First-principles data

According to r2SCAN+rVV10, Mg4TeSe3 in R3m has a formation energy per atom of -1.32 eV per atom. According to r2SCAN+U, K2NiF4-type SrLaCoO4 in I4mm, #107 has a formation energy per atom of -2.72 eV per atom. According to r2SCAN+rVV10, cubic Cs2TlAgF6 in Fm-3m, #225 has a formation energy per atom of -2.36 eV per atom. At the r2SCAN+rVV10 level, monoclinic Hg2Zn2TeS3 in C2, #5 shows a formation energy per atom of -0.50 eV per atom. According to r2SCAN meta-GGA, monoclinic Ti3VMo in P21/m, #11 has a formation energy per atom of -0.05 eV per atom. According to r2SCAN meta-GGA, La2RhSi3 in P6/mmm has a formation energy per atom of -0.99 eV per atom. At the r2SCAN meta-GGA level, rhombohedral barium stannate in R-3, #148 shows a formation energy per atom of -2.35 eV per atom. According to HSE06+D3, rhombohedral lead titanate in R-3, #148 has a formation energy per atom of -2.36 eV per atom. As measured, PbTiO3 (tetragonal, P4mm) has a formation enthalpy of -1145.2 kJ/mol (298 K). According to r2SCAN meta-GGA, Sr2Fe4GeP3 in P4mm has a formation energy per atom of -0.62 eV per atom. At the r2SCAN meta-GGA level, rhombohedral Ba4N2HBr in R-3m, #166 shows a formation energy per atom of -1.06 eV per atom. According to r2SCANh, trigonal Li2CeN2 in P-3m1, #164 has a formation energy per atom of -1.12 eV per atom. At the r2SCANh level, Zn3MoN4 in Pmn21 shows a formation energy per atom of -0.36 eV per atom.